Q: What does PBE+D4 give for an Al-on-Si substitution in FeB-type LaSi (site fraction 1/16)?
A: The density of states N(E) averaged over approximately EF ± 0.4 eV is 0.773 states/eV per atom.